Calculated properties

TiMnGa [I4mm]; DFT-PBEsol; Voigt–Reuss–Hill shear modulus 91.88 GPa; E_VRH 234.1 GPa; elastic tensor component C11 282.8 GPa; elastic tensor component C12 120.1 GPa; elastic tensor component C13 126.7 GPa
LaRu2SiAs [I4mm, #107]; PET-MAD-S 1.6 (machine-learned potential); Voigt–Reuss–Hill shear modulus 55.36 GPa; E_VRH 140.9 GPa; elastic tensor component C11 200.9 GPa; elastic tensor component C12 82.17 GPa; elastic tensor component C13 71.99 GPa; elastic tensor component C33 115.7 GPa
Na3InCl6 [R-3, #148]; PET-OMAD-S (machine-learned potential); Voigt–Reuss–Hill shear modulus 9.87 GPa; E_VRH 25.71 GPa; elastic tensor component C11 32.72 GPa; elastic tensor component C12 15.16 GPa; elastic tensor component C13 15.86 GPa; elastic tensor component C33 37.01 GPa
RbLiMgSe2 [I-4m2, #119]; MACE-MPA-0+D3(BJ) (machine-learned potential); Voigt–Reuss–Hill shear modulus 16.37 GPa; E_VRH 40.55 GPa; elastic tensor component C11 59.75 GPa; elastic tensor component C12 9.04 GPa; elastic tensor component C13 13.39 GPa; elastic tensor component C33 43.25 GPa
Ru3Ir2Ag [P3m1, #156]; MACE-MPA-0 (machine-learned potential); Voigt–Reuss–Hill shear modulus 128.2 GPa; E_VRH 330.8 GPa; elastic tensor component C11 546.5 GPa; elastic tensor component C12 198.0 GPa; elastic tensor component C13 127.2 GPa; elastic tensor component C33 407.6 GPa
Cd2HgSeTe2 [Imm2]; PET-OMAD-S (machine-learned potential); Voigt–Reuss–Hill shear modulus 13.62 GPa; E_VRH 36.97 GPa; Hill-averaged Poisson ratio 0.357; polycrystalline longitudinal elastic wave velocity vl 3.070 km s⁻¹; transverse acoustic velocity vT in polycrystalline form 1.447 km s⁻¹; ΘD (elastic) 152.2 K
Mg3CdO4 [R-3m]; DFT (LDA); Voigt–Reuss–Hill shear modulus 107.0 GPa; E_VRH 264.2 GPa; elastic tensor component C11 309.5 GPa; elastic tensor component C12 88.76 GPa; elastic tensor component C13 91.15 GPa
Ba3SrZn2Bi2Sb2 [Pm, #6]; PET-OMat-S (machine-learned potential); Voigt–Reuss–Hill shear modulus 14.14 GPa; E_VRH 36.49 GPa; Hill-averaged Poisson ratio 0.290; polycrystalline longitudinal elastic wave velocity vl 2.876 km s⁻¹; transverse acoustic velocity vT in polycrystalline form 1.565 km s⁻¹; ΘD (elastic) 155.8 K
Si5Sn [P3m1, #156]; DFT (LDA); Voigt–Reuss–Hill shear modulus 51.59 GPa; E_VRH 128.3 GPa; elastic tensor component C11 154.5 GPa; elastic tensor component C12 52.36 GPa; elastic tensor component C13 39.91 GPa; elastic tensor component C33 176.8 GPa
ZrTi2B2 [I4/mmm]; SevenNet-0 (machine-learned potential); Voigt–Reuss–Hill shear modulus 68.30 GPa; E_VRH 175.0 GPa; elastic tensor component C11 174.8 GPa; elastic tensor component C12 105.2 GPa; elastic tensor component C13 89.56 GPa; elastic tensor component C33 308.5 GPa
Cd2HgZn2Te5 [R3m, #160]; PET-OMAD-S+D3(BJ) (machine-learned potential); Voigt–Reuss–Hill shear modulus 15.71 GPa; E_VRH 42.47 GPa; elastic tensor component C11 68.52 GPa; elastic tensor component C12 38.63 GPa; elastic tensor component C13 32.79 GPa; elastic tensor component C33 85.89 GPa
LaYPd2O5 [Pm, #6]; DFT-PBEsol; Voigt–Reuss–Hill shear modulus 52.19 GPa; E_VRH 140.1 GPa; Γ-point frequency of the computational cell's topmost phonon branch 598.2 cm-1; enthalpy of mixing ΔH_mix from the P42/m end members La2Pd2O5 and Y2Pd2O5 7.618 meV atom⁻¹; Hill-averaged Poisson ratio 0.342; polycrystalline longitudinal elastic wave velocity vl 5.413 km s⁻¹
Ca2Au2CoNiP4 [C222, #21]; PET-OMat-S (machine-learned potential); Voigt–Reuss–Hill shear modulus 26.92 GPa; E_VRH 74.12 GPa; Hill-averaged Poisson ratio 0.377; polycrystalline longitudinal elastic wave velocity vl 4.360 km s⁻¹; transverse acoustic velocity vT in polycrystalline form 1.940 km s⁻¹; ΘD (elastic) 255.4 K
Ni3Au3Pd2 [C222, #21]; PET-OMat-S (machine-learned potential); Voigt–Reuss–Hill shear modulus 33.45 GPa; E_VRH 93.93 GPa; Γ-point frequency of the computational cell's topmost phonon branch 211.9 cm-1; enthalpy of mixing ΔH_mix from the I4/mmm end members Ni3Pd and Au3Pd 81.44 meV atom⁻¹; Hill-averaged Poisson ratio 0.404; polycrystalline longitudinal elastic wave velocity vl 3.871 km s⁻¹
K5AuO2Te [P4/mmm, #123]; MACE-MPA-0+D3(BJ) (machine-learned potential); Voigt–Reuss–Hill shear modulus 10.86 GPa; E_VRH 28.31 GPa; elastic tensor component C11 43.43 GPa; elastic tensor component C12 9.27 GPa; elastic tensor component C13 14.21 GPa; elastic tensor component C33 56.49 GPa
MgV3N [Pm-3m]; SevenNet-0 (machine-learned potential); Voigt–Reuss–Hill shear modulus 66.82 GPa; E_VRH 183.5 GPa; elastic tensor component C11 364.6 GPa; elastic tensor component C12 179.3 GPa; elastic tensor component C44 53.56 GPa; Hill-averaged Poisson ratio 0.373